Computed values

Formula & Space group & Case & Method & Remark & Result \\
\hline
Sn₂OH₂ & C2/m & at the lattice parameters of Sn₂OF₂ & r2SCAN+rVV10 & - & average nearest-neighbor distance ⟨d_NN⟩ 1.978 Å; average nearest-neighbor distance at the 2-coordinate H site 2.022 Å \\
TiInSeS & R3m & on the lattice of ZrInSeS & r2SCAN meta-GGA & - & average nearest-neighbor distance ⟨d_NN⟩ 2.739 Å; average nearest-neighbor distance at the 6-coordinate Ti site 2.552 Å \\
Ti-Co-Cu compound Ti₄Co₃Cu & Pmmm & [100]–[010] shear strain: +1.5% & r2SCAN meta-GGA & doubtful & average nearest-neighbor distance ⟨d_NN⟩ 2.585 Å; shortest Cu–neighbor distance in the first coordination shell 2.591 Å; maximum distance from Cu to its first-shell neighbors 2.631 Å \\
Zn₂CdSTe₂ & I4̄m2 & under uniaxial strain of +3% in the [001] direction, other dimensions fixed & HSE06 hybrid DFT & - & average nearest-neighbor distance ⟨d_NN⟩ 2.593 Å; shortest Cd–neighbor distance in the first coordination shell 2.822 Å; maximum distance from Cd to its first-shell neighbors 2.822 Å \\